First-principles data

compound; case; theory; remark; result
O vacancy in the interfacial region of orthorhombic HfO2(100) on amorphous SiO2; at a depth of 1.8 Å inside the orthorhombic HfO2, measured from interface 1, with 3 Hf nearest neighbours; HISS; "one site in one model; a metastable level in HSE06; the defect moves or rebonds away from this site; the same calculation in HSE06 missed its lab check"; "transition level above valence band of orthorhombic HfO2 (+2/+1) 6.79 eV; transition level above valence band of orthorhombic HfO2 (+2/-2) 5.75 eV"
adsorbate-free Cu(111); one impact of a neutral 25 eV Kr atom, normally incident, aimed 0.71 Å from one top-layer Cu atom and 1.90 Å from another, substrate temperature 0 K, depths relative to the highest substrate atom, negative above it; r2SCAN molecular dynamics; one trajectory, not a mean; "depth of the projectile (at 1.3 fs) -4.05 Å; depth of the projectile (at 9.8 fs) -3.40 Å; depth of the projectile (at 18.4 fs) -2.75 Å; depth of the projectile (at 27.1 fs) -2.10 Å; depth of the projectile (at 36.3 fs) -1.46 Å; depth of the projectile (at 40.8 fs) -1.22 Å"